Calculated properties

r²SCAN + transition-state theory with a kT/h prefactor gives regular gallium-oxygen bond near the interface of amorphous Al2O3 on amorphous InGa3Zn2O8 (1.3 Å into the amorphous Al2O3 from interface 1, total charge 0, reaction: among the atoms of Ga-O + H2, a step that breaks H-H and forms O-H and Al-H) (remark: one path at one site in one model; a more direct path may be much lower; a higher saddle may be missing; not checked against measurements) a log10 of the zero-point-corrected forward rate per second (at 125 °C) of -6.2, a log10 of the zero-point-corrected forward rate per second (at 400 °C) of 1.8, a log10 of the zero-point-corrected reverse rate per second (at 125 °C) of 6.0 and a log10 of the zero-point-corrected reverse rate per second (at 400 °C) of 9.1.

HSE06 + transition-state theory with a kT/h prefactor gives V_O near the a-Al2O3/bixbyite-In2O3(001) interface (0.0 Å into the amorphous Al2O3 from interface 2, total charge 0, reaction: the O vacancy + H2 → 2 H on its cations) (remark: one path at one site in one model; not checked against measurements) a log10 of the zero-point-corrected forward rate per second (at 125 °C) of 9.9, a log10 of the zero-point-corrected forward rate per second (at 400 °C) of 11.4, a log10 of the zero-point-corrected reverse rate per second (at 125 °C) of 4.6 and a log10 of the zero-point-corrected reverse rate per second (at 400 °C) of 8.3.

HSE06 + transition-state theory with a kT/h prefactor predicts that O vacancy in the vicinity of the a-InGaZn4O7/a-HfO2 interface (0.6 Å into the amorphous InGaZn4O7 from interface 1, total charge +1, reaction: H in the O vacancy → the vacancy + H on a nearby anion) (remark: one path at one site in one model; not checked against measurements) has a log10 of the zero-point-corrected forward rate per second (at 125 °C) of 1.8 and a log10 of the zero-point-corrected forward rate per second (at 400 °C) of 6.6.

HSE06 + transition-state theory with a kT/h prefactor gives a Si3≡Si• dangling bond near the Al2O3/Si(001) interface (0.5 Å into the Si from interface 2, the lower (001) face of Si against Al2O3, total charge +1, reaction: Si-H + H in a bond of the channel → bare Si + H2) (remark: one path at one site in one model; this method missed its lab check) a log10 of the zero-point-corrected forward rate per second (at 125 °C) of 3.2, a log10 of the zero-point-corrected forward rate per second (at 400 °C) of 7.4, a log10 of the zero-point-corrected reverse rate per second (at 125 °C) of 6.5 and a log10 of the zero-point-corrected reverse rate per second (at 400 °C) of 9.4.

HISS + transition-state theory with a kT/h prefactor predicts that a Si dangling bond (backed by two Si and one O) near the interface of HfO2/SiO2 on Si(001) (0.6 Å into the Si from interface 1, the upper (001) face of Si against SiO2, total charge 0, reaction: Si-Cl + H2O → Si-OH + HCl) (remark: one path at one site in one model; the bonds that change differ from those named; not checked against measurements) has a log10 of the zero-point-corrected forward rate per second (at 125 °C) of 8.8, a log10 of the zero-point-corrected forward rate per second (at 400 °C) of 10.7, a log10 of the zero-point-corrected reverse rate per second (at 125 °C) of -27.5 and a log10 of the zero-point-corrected reverse rate per second (at 400 °C) of -10.7.

r²SCAN+rVV10 + transition-state theory with a kT/h prefactor predicts that V_O near the SiO2/GaN interface on the polar faces of GaN (0.7 Å into the amorphous SiO2 from interface 1, the Ga face, (0001), of GaN against SiO2, total charge 0, reaction: the O vacancy + H2 → 2 H on its cations) (remark: one path at one site in one model; not checked against measurements) has a log10 of the zero-point-corrected forward rate per second (at 125 °C) of 8.8, a log10 of the zero-point-corrected forward rate per second (at 400 °C) of 10.7, a log10 of the zero-point-corrected reverse rate per second (at 125 °C) of -7.5 and a log10 of the zero-point-corrected reverse rate per second (at 400 °C) of 1.1.

HSE06 + transition-state theory with a kT/h prefactor predicts that regular aluminum-oxygen bond near the interface of amorphous Al2O3 on amorphous InGaZn4O7 (0.9 Å into the amorphous Al2O3 from interface 1, total charge 0, reaction: Al-O + H2 → Al-H + H-O) (remark: one path at one site in one model; the reactants have a lower arrangement; not checked against measurements) has a log10 of the zero-point-corrected forward rate per second (at 125 °C) of 2.0 and a log10 of the zero-point-corrected forward rate per second (at 400 °C) of 6.7.

RPBE + transition-state theory with a kT/h prefactor gives an O vacancy near the interface of SiO2 on Si0.75Ge0.25(001) strained to Si (0.1 Å into the amorphous SiO2 from interface 1, total charge 0, reaction: Si-Si + H2 → Si-H + H-Si) (remark: one path at one site in one model; not checked against measurements) a log10 of the zero-point-corrected forward rate per second (at 125 °C) of -14.5, a log10 of the zero-point-corrected forward rate per second (at 400 °C) of -3.0, a log10 of the zero-point-corrected reverse rate per second (at 125 °C) of -16.7 and a log10 of the zero-point-corrected reverse rate per second (at 400 °C) of -4.4.

RPBE + transition-state theory with a kT/h prefactor predicts that regular silicon-oxygen bond near the interface of amorphous SiO2 on amorphous InGaZnO4 (0.4 Å into the amorphous InGaZnO4 from interface 1, total charge 0, reaction: Si-O + H2S → Si-SH + H-O) (remark: one path at one site in one model; not checked against measurements) has a log10 of the zero-point-corrected forward rate per second (at 125 °C) of -25.9, a log10 of the zero-point-corrected forward rate per second (at 400 °C) of -9.8, a log10 of the zero-point-corrected reverse rate per second (at 125 °C) of -7.3 and a log10 of the zero-point-corrected reverse rate per second (at 400 °C) of 1.2.

HSE06 + transition-state theory with a kT/h prefactor gives a Si dangling bond (backed by two Ge and one O) near the interface of HfO2/SiO2 on Si0.75Ge0.25(001) strained to Si (0.4 Å into the Si0.75Ge0.25 from interface 4, the lower (001) face of Si0.75Ge0.25 against SiO2, total charge 0, reaction: Si-H → H in one of that atom's back bonds) (remark: one path at one site in one model; this method missed its lab check) a log10 of the zero-point-corrected forward rate per second (at 125 °C) of -11.4 and a log10 of the zero-point-corrected forward rate per second (at 400 °C) of -1.3.

HSE06 + transition-state theory with a kT/h prefactor gives a near-interface Si dangling bond with three O back-bonds at SiO2/Si-strained Si0.5Ge0.5(001) (3.6 Å into the amorphous SiO2 from interface 2, total charge 0, reaction: Si• + HCl → Si-Cl + H) (remark: one path at one site in one model; an end point may not be fully relaxed; not checked against measurements) a log10 of the zero-point-corrected forward rate per second (at 125 °C) of 9.2, a log10 of the zero-point-corrected forward rate per second (at 400 °C) of 10.9, a log10 of the zero-point-corrected reverse rate per second (at 125 °C) of 2.2 and a log10 of the zero-point-corrected reverse rate per second (at 400 °C) of 6.8.

RPBE + transition-state theory with a kT/h prefactor predicts that a regular Si-O bond near the interface of monoclinic HfO2(001) on amorphous SiO2 (0.6 Å into the amorphous SiO2 from interface 1, total charge 0, reaction: Si-O + H2 → Si-H + H-O) (remark: one path at one site in one model; the bonds that change differ from those named; may include a change elsewhere in the stack; more than one step, with one saddle converged; not checked against measurements) has a log10 of the zero-point-corrected forward rate per second (at 125 °C) of -21.8, a log10 of the zero-point-corrected forward rate per second (at 400 °C) of -7.4, a log10 of the zero-point-corrected reverse rate per second (at 125 °C) of 0.1 and a log10 of the zero-point-corrected reverse rate per second (at 400 °C) of 5.6.